Calculated properties

Formula  Symmetry  Case  Functional  Lowest zone-center optical phonon frequency (negative if imaginary) [1/cm]
ordered Ge0.375Si0.625  Amm2  biaxially strained by +1.5% in the (001) plane  DFT-r2SCAN  88.47
ZrTa2  Fmmm  -  DFT-PBE  58.55